Computed values

formula	space group	method	remark	result
Zr2NiAl	Pmm2	DFT-LDA	-	density of electronic states g(E) within roughly 0.2 eV on either side of the Fermi level 1.019 states/eV per atom; mean Fermi speed 1.961 10⁵ m/s
Hf4NiGe	I422	N12-SX	doubtful: the average over energy may be far from the value at the Fermi level itself, and can even change the other way	density of electronic states g(E) within roughly 0.2 eV on either side of the Fermi level 0.757 states/eV per atom